Calculated properties

1. amorphous Ga-Zn oxide (Ga:Zn = 1:5), Zn atom (bonded to 4 O at 1.93 to 2.12 Å) (the higher in coupling of 2 such), defect-free, quenched sample 5: HSE06 on r2SCAN geometries (remark: such values missed their lab check; a learned potential made the glass) C_Q(⁶⁷Zn) 27.9 MHz
2. indium zinc oxide (amorphous, 1 In per 5 Zn), Zn atom (bonded to 3 O; to 4 O without the defect; 2.51 Å from the defect) at an O vacancy (charge 0; the missing O was bonded to 1 In and 3 Zn; nearest metals In at 2.1 Å, Zn at 2.2 Å, Zn at 2.5 Å, Zn at 2.7 Å and Zn at 3.1 Å): HSE06 on r2SCAN geometries (remark: such values missed their lab check; a learned potential made the glass; it may ionize in a larger cell) C_Q(⁶⁷Zn) 55.1 MHz